According to PBEsol on HSE06 geometries, a Ti<sub>i</sub> center in wurtzite GaN (charge +3, spin 1/2, about Cs symmetry, nucleus: Ti with 6 N at 1.83 to 2.68 Å and 5 Ga at 2.46 to 2.58 Å, part of the defect and with the most spin) (remark: not checked against measurements) has a quadrupole coupling constant eQV_zz/h for titanium-47 of 15.6 MHz.
According to r2SCAN on HSE06 geometries, a Cu<sub>Ti</sub> center in tetragonal O<sub>3</sub>SrTi (charge -2, spin 1/2, about C1 symmetry, nucleus: Ti with 6 O at 1.86 to 2.06 Å, 3.84 Å from the atom with the most spin, mean of 2 alike) (remark: not checked against measurements; some of the distortion may be the host's own) has a quadrupole coupling constant eQV_zz/h for titanium-47 of 7.03 MHz.
According to HSE06, Cu on Ti's site in rutile TiO2 in P42/mnm (charge -1, spin 1, about D2h symmetry, nucleus: Ti with 6 O at 1.92 to 2.00 Å, 3.54 Å from the atom with the most spin, mean of 4 alike) (remark: not checked against measurements) has a quadrupole coupling constant eQV_zz/h for titanium-47 of -20.3 MHz and an asymmetry of the EFG tensor of 0.56.
At the DD-PBE0 on HSE06 geometries level, a nearest-neighbor H<sub>i</sub>–Ti<sub>Si</sub> pair in beta-N<sub>4</sub>Si<sub>3</sub> in P6<sub>3</sub>/m (charge 0, spin 1/2, about Cs symmetry, nucleus: Ti with 5 N at 1.91 to 2.54 Å and 1 H at 2.32 Å, part of the defect and with the most spin) (remark: not checked against measurements) shows a quadrupole coupling constant eQV_zz/h for titanium-47 of 51.8 MHz.
At the r2SCAN on HSE06 geometries level, a nearest-neighbor V<sub>Si</sub>–Ti<sub>Si</sub> pair in 4H-CSi in P6<sub>3</sub>mc (4H polytype, charge -3, spin 1/2, on the hexagonal site of Si and the quasi-cubic site of Si, about C1 symmetry, nucleus: Ti with 4 C at 1.85 to 2.19 Å, part of the defect, 4.32 Å from the atom with the most spin) (remark: not checked against measurements) shows a quadrupole coupling constant eQV_zz/h for titanium-47 of -47.8 MHz.
At the DD-PBE0 on HSE06 geometries level, a Ti<sub>Hf</sub> center in baddeleyite-type HfO<sub>2</sub> (charge -1, spin 1/2, about C1 symmetry, nucleus: Ti with 7 O at 2.03 to 2.32 Å, part of the defect and with the most spin) (remark: not checked against measurements) shows a quadrupole coupling constant eQV_zz/h for titanium-47 of 63.1 MHz.